Calculated properties

| Compound | Space group | System | Functional | Remark | Result |
|---|---|---|---|---|---|
| diamond cubic Si | - | (B<sub>Si</sub> + Au<sub>Si</sub>) complex, S = 1/2 center, net charge +1, symmetry ~C3v | DD-PBE0 on HSE06 geometries | sensitive to the k-mesh | total gold spin population 0.12 electrons; total boron spin population 0.24 electrons; total silicon spin population 0.64 electrons |
| m-ZrO<sub>2</sub> | - | Va<sub>O</sub>, charge -1, spin 1/2, on the O site with 4 Zr at a mean 2.21 Å, about C1 symmetry, nucleus: Zr with 7 O at 2.05 to 2.29 Å, 5.81 Å from the atom with the most spin | PBEsol on HSE06 geometries | - | Voronoi atomic spin population ρ 0.020 electrons |
| MoCp(CO)(NO) adsorbed on Mo(110) | - | - | optB88-vdW//rev-vdW-DF2 | the same calculation in rev-vdW-DF2 missed its lab check | energy of formation from Mo(s), CH<sub>4</sub>(g), H<sub>2</sub>O(g), NH<sub>3</sub>(g) and H<sub>2</sub>(g) 4.66 eV |
| interstitial N at the coincidence interface of tetragonal MoSi2(110) with Ru(0001) | - | one solute per 1.24 nm² of interface, lattice-matched at 7:19 surface cells with a 4.2° twist, mismatch strain of 1.6% and 1.3% taken up by Ru | r2SCAN | this method missed its lab check; an idealized interface, with no sites tried inside the Ru; the conductor would break within itself first | Rice-Wang change in cleavage work per impurity atom (negative when embrittling), impurity left on the Ru side of the cleaved interface -1.91 eV; Δ(2γ_int), solute on the Ru fracture surface -0.25 J/m² |
| splitting of CH<sub>3</sub>N(CH<sub>3</sub>)CH<sub>2</sub>CHN(CH<sub>3</sub>)CH<sub>3</sub>* into CH<sub>3</sub>N(CH<sub>3</sub>)CH<sub>2</sub>CH* and N(CH<sub>3</sub>)<sub>2</sub>* on the CoSi<sub>2</sub>(111) surface with silicon as the outermost layer | - | - | harmonic transition-state theory on RPBE//rev-vdW-DF2 | - | log10 of the forward rate coefficient in s⁻¹ at 200 °C 8.9; log10 of the forward rate coefficient in s⁻¹ at 300 °C 9.8; log10 of the forward rate coefficient in s⁻¹ at 400 °C 10.4; common logarithm of the rate constant of the back reaction in s⁻¹ per site, at 300 °C and unit coverages -0.5 |
| Al(CH<sub>3</sub>)<sub>3</sub> on the (111) surface of copper | - | - | r²SCAN+rVV10//rev-vdW-DF2 | the same calculation in rev-vdW-DF2 missed its lab check | adsorbate binding energy (negative = attractive) -1.11 eV; formation energy relative to Al(s), CH<sub>4</sub>(g) and H<sub>2</sub>(g) 1.07 eV |
| Nd/Ta co-substituted anatase TiO<sub>2</sub> with 1 Nd and 1 Ta on the Ti sublattice per 8 f.u. | - | lowest-energy arrangement identified, zero stress, space group P1, ideal anatase setting with a ≤ b, monodomain, clamped (constant-strain) response at 0 K | r²SCAN+rVV10 with its own Born charges and ε∞ | this method missed its lab check; the cell is polar, so this may be a frozen ferroelectric's response | static k-value in the a direction 43.8; static κ along the b axis 61.4; static permittivity parallel to the c axis 24.0 |
| gas-phase reaction CoCp(CO)2 → CoCp(CO) + CO | - | - | PBE0-D3(BJ) | this method missed its lab check | bond dissociation enthalpy at 298 K 135.3 kJ mol⁻¹; ΔS(298 K, 1 bar) for the reaction 165 J/(mol K) |
| gas-phase reaction Al(acac)3 + HF → AlF(acac)2 + Hacac | - | acac: acetylacetonato | ωB97M-V//PBE0-D3(BJ) | not checked against measurements; the barrier from the reactants' complex may be much higher | one-step activation enthalpy at 298 K relative to the separated reactants 106.7 kJ mol⁻¹; Gibbs free energy of activation at 298 K and 1 bar (one step, relative to separated reactants) 145 kJ mol⁻¹; Gibbs free energy of activation at 500 K and 1 bar (one step, relative to separated reactants) 173 kJ mol⁻¹; Gibbs free energy of activation at 700 K and 1 bar (one step, relative to separated reactants) 201 kJ mol⁻¹ |
| homogeneous gas reaction Ga(CH<sub>3</sub>)<sub>3</sub> + OH → Ga(CH<sub>2</sub>)(CH<sub>3</sub>)<sub>2</sub> + H<sub>2</sub>O (abstraction route) | - | - | transition-state theory with Eckart tunneling on CCSD(T)//ωB97X-D3(BJ) | this method's rates of abstraction were about tenfold off measurements; in ωB97M-V at 300 °C it's limited by collisions, so only an upper bound; overstated, as the saddle lies below the reactants; its basis overbinds saddles with such heavy atoms, so the barrier is probably too low | log10(k<sub>∞</sub>/cm³ molecule⁻¹ s⁻¹) at 100 °C -9.2; log10(k<sub>∞</sub>/cm³ molecule⁻¹ s⁻¹) at 200 °C -9.2; log10(k<sub>∞</sub>/cm³ molecule⁻¹ s⁻¹) at 300 °C -9.2; log10(k<sub>∞</sub>/cm³ molecule⁻¹ s⁻¹) at 400 °C -9.3 |
| CH3CH(CH3)NCHCHNH adsorbed on Ni/Si-terminated NiSi(111) | - | - | optB88-vdW//rev-vdW-DF2 | the same calculation in rev-vdW-DF2 missed its lab check; the surface itself rearranges | adsorbate binding energy (negative = attractive) -3.56 eV; formation energy relative to CH<sub>4</sub>(g), NH<sub>3</sub>(g) and H<sub>2</sub>(g) 2.86 eV |
| gas-phase reaction PH2Et → PH3 + C2H4 | - | - | PBE0-D3(BJ) | not checked against measurements | enthalpy of activation, ΔH‡, at T = 298 K for one step 284.3 kJ mol⁻¹; Δ‡S (one step, 298 K, 1 bar) 4 J/(mol K) |
| gaseous Mg(SH)2 | - | name: bis(sulfanyl)magnesium | ωB97M-V//ωB97X-D3(BJ) | - | proportion of S 3p character in the vertically ionised molecular orbital 98 %; r<sub>rms</sub> of the orbital vacated on vertical ionisation 1.6 Å |
| NiAl | Pm-3m | Sc on Ni's site at the antiphase boundary on (112), with a shift of 1/2[11-1] | r2SCAN | not checked against measurements; the reference site may not be converged; may be too low, as whole planes slid | ΔE<sub>seg</sub> (site adjacent to the fault plane, nearest position, negative = segregation favored) -1.293 eV |
| reactant complex of the gas-phase ligand exchange ZnCl2 + SiH3N(CH3)2 → Zn(N(CH3)2)Cl + SiH3Cl | - | singlet state | ωB97X-D3(BJ) | - | r(Zn–Cl) of the scissile bond 2.15 Å; Mayer bond order of the Zn–Cl bond broken in the reaction 0.98; r(Si–N) of the scissile bond 1.79 Å; Mayer bond order of the Si–N bond broken in the reaction 0.90; zinc–nitrogen distance for the bond that the reaction forms 2.10 Å; MBO of the Zn–N bond that forms in the reaction 0.40 |
| magnesium oxide (MgO) | Fm-3m | Ni<sub>i</sub> | r2SCAN | - | Q<sub>Bader</sub>(Ni), q = +3 1.08 e; Q<sub>Bader</sub>(Ni), q = +2 0.85 e; Q<sub>Bader</sub>(Ni), q = +1 0.37 e; Q<sub>Bader</sub>(Ni), q = 0 -0.24 e |
| surface reaction HCl_ads + O_ads → OH_ads + Cl_ads on Ru(0001) | - | - | harmonic transition-state theory on r²SCAN+rVV10//rev-vdW-DF2 | the same calculation in rev-vdW-DF2 missed its lab check on barriers | common logarithm of the rate constant of the back reaction in s⁻¹ per site, at 300 °C and unit coverages 2.5 |
| gas-phase fragmentation of SnCl<sub>4</sub>(OH<sub>2</sub>)⁺ to Cl⁺ and neutral SnCl<sub>3</sub>(OH<sub>2</sub>) | - | - | ωB97M-V//ωB97X-D3(BJ) | not checked against measurements | energy change on dissociation at 0 K 6.16 eV |
| Si<sub>3</sub>N<sub>4</sub> on (001)-oriented Si | - | N atom (bonded to 3 Si at 1.74 to 1.76 Å; 5.9 Å from the defect's centre; 0.8 Å into the amorphous Si3N4 from the interface) at a Si vacancy with added 2 H (charge -1; spin moment 1 μB; 4.3 Å into the Si from the interface) in a stack | PBEsol ΔSCF on HSE06 geometries | atoms' shifts narrowly missed their lab check; one small model of the interface; the mean of any spin-split line | N 1s chemical shift from the average binding energy in the bulk-like region of the amorphous Si<sub>3</sub>N<sub>4</sub> in the absence of the defect -0.45 eV |
| gas-phase dissociative electron attachment e⁻ + CoMe2 → CoMe + CH3⁻ | - | - | B2GP-PLYP-D3(BJ)//ωB97X-D3(BJ) | not checked against measurements; spin-contaminated; an electronic state is unsure | thermochemical threshold E<sub>th</sub>(0 K) 2.49 eV |
| two-layer vdW heterostructure stacked AbA BaB with MoSe<sub>2</sub> beneath H-WSTe (Te-W-S from the bottom) | - | stacking listed bottom to top, anions in uppercase, layers strained to a common in-plane lattice constant | LDA | not checked against measurements | van der Waals gap (distance between facing atomic planes) 3.180 Å; ΔV (top vacuum − bottom vacuum) -1179.7 mV; ω<sub>shear</sub> (rigid layers) 21.7 cm⁻¹; out-of-plane rigid-layer mode frequency 30.6 cm⁻¹ |
| amorphous SiO2 with 4.1 OH per nm² | - | MoOF4 adsorbed on a full inhibitor layer of acetic acid (bound by AcOH + OH* → C2H3O2* + H2O; 3.4 per nm²), less one molecule per cell,, 1.45 nm² cell | transition-state theory on HSE06-D3(BJ)//r²SCAN+rVV10 | not checked against measurements; one patch of a glass that a learned potential made; the slab has a lower form; with estimated vibrations | E<sub>a</sub>(molecular desorption, 400 °C) in the Arrhenius rate law 0.98 eV; lg(k<sub>des</sub>/s⁻¹), molecular desorption, T = 250 °C 8.4; lg(k<sub>des</sub>/s⁻¹), molecular desorption, T = 400 °C 10.6; lg(k<sub>des</sub>/s⁻¹), molecular desorption, T = 550 °C 11.9 |
| wurtzite GaN | P63mc | Mo on Ga's site, charge +1, 2 unpaired electrons, no free-carrier scattering, 1e20 defects/cm³ | r²SCAN + T-matrix and Boltzmann transport | this method missed its lab check on dopants that give free carriers; the defect's scattering is probably a little low; leaves out scattering by the defect's spin or reorientation | mean phonon-defect scattering rate τ⁻¹ at a frequency of 1 THz 0.064 ns⁻¹; mean phonon-defect scattering rate τ⁻¹ at a frequency of 1.5 THz 0.38 ns⁻¹; mean phonon-defect scattering rate τ⁻¹ at a frequency of 2 THz 1.6 ns⁻¹; mean phonon-defect scattering rate τ⁻¹ at a frequency of 3 THz 44 ns⁻¹; mean phonon-defect scattering rate τ⁻¹ at a frequency of 4 THz 69 ns⁻¹; mean phonon-defect scattering rate τ⁻¹ at a frequency of 6 THz 30 ns⁻¹ |
| graphite(0001) surface | - | one impact of a neutral 5 eV Ar atom, impact at 60° to the surface normal on a slab at 0 K, incoming line at perpendicular distances of 1.79 and 1.37 Å from two uppermost C atoms | RPBE molecular dynamics | not checked against measurements; the slab relaxed to another structure in this functional; one trajectory, not a mean | N<sub>broken</sub> (slab bonds, final) 0.00 |
| 4H-SiC | - | (B<sub>C</sub> + B<sub>C</sub>) complex, 4H polytype, charge -1, spin 1/2, on the quasi-cubic site of C and the quasi-cubic site of C, about Cs symmetry, nucleus: C with 4 Si at 1.88 to 1.91 Å, 3.1 Å from the atom with the most spin, mean of 2 alike | r²SCAN on HSE06 geometries | in a test radical the isotropic part was over 25% off the all-electron value | isotropic ¹³C hyperfine coupling constant 20.4 MHz; dipolar ¹³C hyperfine coupling constant T (A∥ = a<sub>iso</sub> + 2T) 5.08 MHz |
| intermetallic Al<sub>3</sub>Sc | Pm-3m | Mn_Al at the (111) SISF, fault vector 1/3[-1-12] | r2SCAN | - | Bader charge of Mn at the site nearest the fault plane -0.45 e; nearest-neighbor distance of Mn on the site nearest the fault plane 2.729 Å; QTAIM charge of Mn at a site remote from the fault -0.36 e; shortest interatomic distance to Mn at a site far from the fault 2.832 Å; relaxation volume Ω<sub>rel</sub> in the bulk-like region distant from the fault 0.7 Å^3 |
| one Li atom on free-standing pristine monolayer 1H-WSe<sub>2</sub>, at 4% biaxial tension | - | adsorption site, 81-atom periodic sheet | r²SCAN+rVV10 | the spin state depends on the k-mesh | energy of the highest occupied state referenced to the atom-side vacuum level -4.01 eV; LUMO energy relative to the vacuum level on the atom's side -3.91 eV |
| threefold-coordinated Ga with a dangling bond, bonded to two As and one O, near the interface of Al<sub>2</sub>O<sub>3</sub> on the Ga-terminated GaAs(001) surface | - | 0.8 Å into the GaAs from interface 1, the upper cation-terminated (001) face of GaAs against Al2O3, total charge 0, reaction: Ga-H + H′2 → Ga-H′ + HH′ | HISS | one path at one site in one model; a doubtful saddle; no saddle lies above both ends; not checked against measurements | reverse activation energy 1.03 eV |
| a-Si<sub>2</sub>N<sub>2</sub>O (NH<sub>2</sub>: 1.7 nm⁻², OH: 3.4 nm⁻², NH: 3.4 nm⁻²) | - | reaction N-H* + PCl3 → N-PCl2* + HCl, 1.18 nm² surface unit cell | r²SCAN+rVV10 | this method missed its lab check on barriers; its edge-sharing tetrahedra may be unusually reactive; one patch of a glass that a learned potential made; the saddle covers only part of the step; the slab has a lower form | transition-state energy relative to the adsorbed state 0.92 eV; apparent barrier (transition state vs. separated reactants) 0.38 eV |
| gaseous TeO | - | name: tellurium monoxide | PBE0-D3(BJ)//ωB97X-D3(BJ) | this method's mean absolute error is over its lab check's limit | AEA 1.69 eV |
| the aqueous cleavage of the Si-O bond of Si(OH)3-OSiH3 (a cluster model of SiO2) by water | - | 2 further explicit waters, in pure water, an alternative to the lowest path found, associative path | ωB97M-V/C-PCM//B3LYP-D4 | this method missed its lab check | free energy of activation ΔG<sub>act</sub> (25 °C, max. rise from reactants or any prior minimum) 106.1 kJ mol⁻¹ |
| Si(SiH<sub>3</sub>)<sub>3</sub>-Br + H2O (aqueous Si-Br cleavage assisted by H<sub>3</sub>PO<sub>4</sub>, cluster model of halogen-etched Si) | - | associative attack at 1 molar etchant, with 3 more water molecules included explicitly | ωB97M-V/SMD//B3LYP-D4 | this method missed its lab check; rough, as its top isn't a saddle | gas-phase electronic energy term in the Gibbs free energy barrier ΔG‡ at 25 °C -43.9 kJ mol⁻¹; ΔΔG‡_solv (continuum model, 25 °C) 22.7 kJ mol⁻¹; ZPE correction to the activation free energy at 25 °C 4.9 kJ mol⁻¹; thermal enthalpy correction to ΔG‡ (excluding ZPE) at 25 °C 2.4 kJ mol⁻¹; −TΔS‡ at 25 °C 51.7 kJ mol⁻¹ |